Calculations on the reactant complex of the gas-phase oxidative addition RhCp + SiHCl3 → RhH(SiCl3)Cp (triplet) with ωB97X-D3(BJ) yield a fragment spin population of reactant 1 of 1.85.
With ωB97X-D3(BJ), we obtain for the reactant complex of the gas-phase silylation Ni(tmeda)Cl2 + SiH2Cl2 → Ni(SiHCl2)(tmeda)Cl + HCl (triplet; tmeda: tetramethylethylenediamine) a fragment spin population of reactant 1 of 1.98.